PtZn2Sn (P6_3/mmc) by PET-OMat-S (machine-learned potential) => lowest optical phonon at the zone centre (negative if imaginary) 18.29 cm⁻¹
WAs2 (Cmc21) by PET-MAD-S 1.6 (machine-learned potential) => lowest optical phonon at the zone centre (negative if imaginary) 126.7 cm⁻¹
PtZn8 (I4/mmm) by GGA-PBEsol => lowest optical phonon at the zone centre (negative if imaginary) 87.11 cm⁻¹
W5Mn (Cmmm) by GGA-PBEsol => lowest optical phonon at the zone centre (negative if imaginary) 113.2 cm⁻¹
ScNiTiSi2 (C2/m) by PET-OMat-S (machine-learned potential) => lowest optical phonon at the zone centre (negative if imaginary) 117.2 cm⁻¹
ordered Sn0.3125Ge0.625Si0.0625 (P3m1) by MACE-MPA-0 (machine-learned potential) => lowest optical phonon at the zone centre (negative if imaginary) 21.63 cm⁻¹
CuCo2Al3 (I4/mmm) by HSE => lowest optical phonon at the zone centre (negative if imaginary) 142.5 cm⁻¹
C6H8N2O2 (P21/c), at 3 GPa by HSE06+D3(BJ) => lowest optical phonon at the zone centre (negative if imaginary) 64.56 cm⁻¹
Ta3NbRu3Co (Amm2) by MACE-MPA-0 (machine-learned potential) => lowest optical phonon at the zone centre (negative if imaginary) 50.11 cm⁻¹
ordered Ga0.4Al0.6N (C2/m) by SevenNet-l3i5 (machine-learned potential) => lowest optical phonon at the zone centre (negative if imaginary) 141.8 cm⁻¹
BaRh3Zn2 (P6/mmm) by PET-OMat-S (machine-learned potential) => lowest optical phonon at the zone centre (negative if imaginary) 39.03 cm⁻¹
Pb4Zn2N2AsP (Pm) by MACE-MPA-0+D3(BJ) (machine-learned potential) (remark: doubtful: it relaxed to a cell whose proportions differ from the given one's by over 8%) => lowest optical phonon at the zone centre (negative if imaginary) 19.99 cm⁻¹
Mg2SnTe4 (I-42m) by GGA-PBEsol => lowest optical phonon at the zone centre (negative if imaginary) 46.23 cm⁻¹
Zr3SiP (Cmcm) by GGA-PBEsol => lowest optical phonon at the zone centre (negative if imaginary) 89.10 cm⁻¹
Na2TlAsO4 (I-42m) by SevenNet-l3i5 (machine-learned potential) => lowest optical phonon at the zone centre (negative if imaginary) 49.23 cm⁻¹
ZrCo5 (F-43m) by EAM (force field) => lowest optical phonon at the zone centre (negative if imaginary) 50.37 cm⁻¹
Cs2TlI3 (Immm) by PET-OMAD-S (machine-learned potential) => lowest optical phonon at the zone centre (negative if imaginary) -27.38 cm⁻¹
Ta2W5 (R-3m) by HSE => lowest optical phonon at the zone centre (negative if imaginary) 138.8 cm⁻¹
BaCdPt (P4/nmm) by SOGGA => lowest optical phonon at the zone centre (negative if imaginary) 58.90 cm⁻¹
V12Ga2SiGe (Fm-3) by PET-OMat-S (machine-learned potential) => lowest optical phonon at the zone centre (negative if imaginary) 113.3 cm⁻¹
Cu2PbTe3 (Imm2) by PET-OMat-S (machine-learned potential) => lowest optical phonon at the zone centre (negative if imaginary) 30.05 cm⁻¹
SrSnZr2O6 (R3) by GGA-PBEsol => lowest optical phonon at the zone centre (negative if imaginary) 117.0 cm⁻¹, mean electronic relative permittivity 4.887, long-wavelength refractive index (mean over directions) 2.211, birefringence (extraordinary less ordinary index) -0.120
WMoIr2Ni4 (Amm2) by r²SCAN => lowest optical phonon at the zone centre (negative if imaginary) 105.3 cm⁻¹
BaSrZr2O6 (Amm2) by MACE-MPA-0 (machine-learned potential) => lowest optical phonon at the zone centre (negative if imaginary) -38.99 cm⁻¹